ωB97X-D3(BJ) gives gaseous LuOF⁻ (doublet, anion of: fluorooxolutetium) a Hirshfeld charge on Lu of 0.18 e, a Hirshfeld charge on O of -0.74 e, a Hirshfeld charge on F of -0.44 e, a Hirshfeld spin population ρ_spin(Lu) of 0.98, a Hirshfeld spin population ρ_spin(O) of 0.01 and a Hirshfeld spin population ρ_spin(F) of 0.01.
ωB97X-D3(BJ) predicts that gaseous LuOF (name: fluorooxolutetium) has a Hirshfeld charge on Lu of 1.03 e, a Hirshfeld charge on O of -0.64 e and a Hirshfeld charge on F of -0.39 e.
ωB97X-D3(BJ) predicts that gaseous LuCl2⁺ (singlet, cation of: lutetium dichloride) has a Hirshfeld charge on Lu of 1.29 e and a Hirshfeld partial charge on each chlorine atom of -0.15 e.
ωB97X-D3(BJ) predicts that gaseous LuMe3⁻ (doublet, anion of: trimethyllutetium) has a Hirshfeld charge on Lu of 0.21 e, a q_Hirshfeld per Me ligand of -0.40 e, a Hirshfeld spin population ρ_spin(Lu) of 0.87 and an unpaired spin population on each methyl ligand from Hirshfeld analysis of 0.04.
ωB97X-D3(BJ) gives gaseous LuBr (name: lutetium monobromide) a Hirshfeld charge on Lu of 0.29 e and a Hirshfeld charge on Br of -0.29 e.
ωB97X-D3(BJ) predicts that gaseous LuH2⁺ (singlet, cation of: lutetium dihydride) has a Hirshfeld charge on Lu of 1.34 e and a Hirshfeld partial charge on each hydrogen atom of -0.17 e.
ωB97X-D3(BJ) gives gaseous LuI⁺ (doublet, cation of: lutetium monoiodide) a Hirshfeld charge on Lu of 1.01 e, a Hirshfeld charge on I of -0.01 e, a Hirshfeld spin population ρ_spin(Lu) of 0.94 and a Hirshfeld spin population ρ_spin(I) of 0.06.
ωB97X-D3(BJ) predicts that gaseous LuOCl⁻ (doublet, anion of: chlorooxolutetium) has a Hirshfeld charge on Lu of 0.17 e, a Hirshfeld charge on O of -0.72 e, a Hirshfeld charge on Cl of -0.45 e, a Hirshfeld spin population ρ_spin(Lu) of 0.96, a Hirshfeld spin population ρ_spin(O) of 0.01 and a Hirshfeld spin population ρ_spin(Cl) of 0.03.